Simulation summary

1. Ga3Al5Sb7As (space group R3m): HSE06 calculated band gap 0.81 eV
2. ZnFeNb2 (space group P4/mmm): OFR2 density of states within about 0.2 eV of the Fermi level 0.814 states/eV per atom, mean Fermi velocity 3.134 10⁵ m/s